Computed values

rev-vdW-DF2//r2SCAN+rVV10 gives PCl3 adsorbed on bare monoclinic HfO2(-111) (coverage 0.76 per nm², reacted: split into PCl2 (on Hf and O) and Cl (on Hf), 1 P-Cl bond opened) (remark: not checked against measurements; other products may be lower) a reaction energy for chemisorption from the gas, with reaction at the surface (negative = exothermic) of -2.65 eV.